Calculated properties

scission of chemisorbed Ta(CH₃) into adsorbed Ta and adsorbed CH₃ on Si-terminated TaSi₂(101̄2) by harmonic transition-state theory on rev-vdW-DF2 (remark: this method missed its lab check on barriers; an earlier saddle may be higher; no saddle, and the path may rise further) -> base-10 logarithm of the forward reaction rate constant in s⁻¹ at 200 °C 6.6, base-10 logarithm of the forward reaction rate constant in s⁻¹ at 300 °C 7.5, base-10 logarithm of the forward reaction rate constant in s⁻¹ at 400 °C 8.1, log10 k_b (s⁻¹ per site, unit coverages) at 300 °C 13.0
Ir (Fm3̄m), He bound to a monovacancy, p(He) = 1 bar, vacancies in thermal equilibrium, compound formation neglected by r2SCAN+rVV10 on rescaled r2SCAN geometries (remark: not checked against measurements) -> log₁₀ solubility of He (He/host atomic ratio) at 100 °C -51.7, log₁₀ solubility of He (He/host atomic ratio) at 400 °C -31.5, log₁₀ solubility of He (He/host atomic ratio) at 800 °C -22.1